{"compound": "orthorhombic MoW2Si6", "space_group": "Fmmm", "system": "(010)-oriented surface, 7.9-Å-thick slab", "method": "DFT-PBE", "workfunction [eV]": 4.48}
{"compound": "Fe2P-type Pd2Si", "system": "(10-10)-oriented surface, 22.4-Å-thick slab", "method": "DFT-PBE", "workfunction [eV]": 4.57, "experiment": "Pd2Si (P-62m): work function 5.1 eV (approximate mid-value of reported values)"}
{"compound": "orthorhombic Al4TaTi", "space_group": "Amm2", "system": "(010)-oriented surface, 7.8-Å-thick slab", "method": "revPBE", "workfunction [eV]": 4.24}
{"compound": "tetragonal Pt2LaGeSi", "space_group": "P4/nmm", "system": "(100)-oriented surface, 4.4-Å-thick slab", "method": "PW91", "workfunction [eV]": 4.12}
{"compound": "Nb2As3P", "space_group": "C2/m", "system": "(100) surface, 4.6 Å film", "method": "DFT-PBE", "workfunction [eV]": 4.62}
{"compound": "monoclinic ordered Hf0.4Zr0.6N", "space_group": "C2/m", "system": "(100)-oriented surface, 4.6-Å-thick slab", "method": "DFT-PBEsol", "workfunction [eV]": 3.97}
{"compound": "trigonal SnInAu", "space_group": "P3m1", "system": "(11-20)-oriented surface, 5.6-Å-thick slab", "method": "DFT-PBE", "workfunction [eV]": 4.10}
{"compound": "orthorhombic Si3CSn2", "space_group": "Imm2", "system": "(010)-oriented surface, 11.8-Å-thick slab", "method": "rSCAN", "workfunction [eV]": 4.51}
{"compound": "TiZrSe2Te2", "system": "neutral Te-site vacancy (V_Te) (next to 2 Ti and 1 Zr) in a sheet, 36 atoms per supercell", "method": "DFT-PBE", "remark": "doubtful", "workfunction [eV]": 4.94}
{"compound": "γ-CuTi-type AgTi", "system": "(100)-oriented surface, 5.7-Å-thick slab", "method": "DFT (r2SCAN)", "workfunction [eV]": 3.59}
{"compound": "TiNbO4", "space_group": "Cmmm", "system": "(010) surface, 13.5 Å film", "method": "DFT-PBEsol", "workfunction [eV]": 4.42}
{"compound": "monoclinic Ag2Mo3", "space_group": "C2/m", "system": "(100)-oriented surface, 6.8-Å-thick slab", "method": "DFT (r2SCAN)", "workfunction [eV]": 4.41}
{"compound": "monoclinic ordered NbAs0.75P0.25", "space_group": "Cm", "system": "(010)-oriented surface, 8.5-Å-thick slab", "method": "DFT (r2SCAN)", "workfunction [eV]": 4.49}
{"compound": "cubic Cu3Co", "space_group": "Pm-3m", "system": "(111)-oriented surface, 8.2-Å-thick slab", "method": "DFT-PBE", "workfunction [eV]": 4.90}
{"compound": "orthorhombic W2Ti", "space_group": "Fmmm", "system": "(001)-oriented surface, 6.7-Å-thick slab", "method": "DFT-PBEsol", "workfunction [eV]": 5.14}
{"compound": "SnGeTe3Se", "system": "isolated sheet", "method": "DFT-PBE", "remark": "doubtful", "workfunction [eV]": 5.26}